DFT results

r2SCAN predicts that vacancy-mediated migration of ruthenium in TiB₂ (titanium diboride) [P6/mmm] (on the Ti sublattice, in a pair with one Ti vacancy) (remark: not checked against measurements; activation energies built on it missed their lab check) has a migration barrier (within the (001) plane) of 5.72 eV, a upper bound on the migration barrier (in all three dimensions) of 8.98 eV and a top of the highest hop in which the guest moves (above the lowest guest-vacancy pair) of 5.20 eV.
HSE06 on r2SCAN geometries predicts that migration of the tungsten interstitial in Ta₄N₃ [I4/mmm] (ordered alloy) (remark: not checked against measurements; a hybrid on so coarse a k-mesh is unreliable in a metal) has a migration barrier (within the (001) plane) of 2.58 eV.